Simulation summary

PET-OMAD-S (machine-learned potential) predicts that TiNb5Ta2C6 [Amm2] has a bulk modulus B0 of 248 GPa.

r²SCAN predicts that CdInPSe [R3m] has a bulk modulus B0 of 60 GPa.

PBEsol predicts that Ag2SnTe3 [Cc] has a bulk modulus B0 of 44 GPa.

PET-MAD-S 1.6 (machine-learned potential) predicts that ZrPtPd2 [Cmcm] has a bulk modulus B0 of 164 GPa.

SevenNet-l3i5 (machine-learned potential) predicts that SrPt2In2 [P21/m] has a bulk modulus B0 of 72 GPa.

PBEsol predicts that In3GaNAs3 [Cm] has a bulk modulus B0 of 68 GPa.

PET-OMat-S (machine-learned potential) predicts that Ca2Fe2P2CN [Imma] has a bulk modulus B0 of 119 GPa.

r²SCAN gives Rb2InBr5 [P4/mmm] a bulk modulus B0 of 12 GPa.

PET-OMat-S (machine-learned potential) predicts that Ca2PtAs2 [C2/m] has a bulk modulus B0 of 60 GPa.

SevenNet-0 (machine-learned potential) predicts that V5FeC2 [Pmn21] has a bulk modulus B0 of 233 GPa.

PET-MAD-S 1.6+D3(BJ) (machine-learned potential) predicts that Bi4STeSe4 [Cm] has a bulk modulus B0 of 34 GPa.

SevenNet-0 (machine-learned potential) predicts that Mg2Pd3Sn3 [P63/mcm] has a bulk modulus B0 of 86 GPa.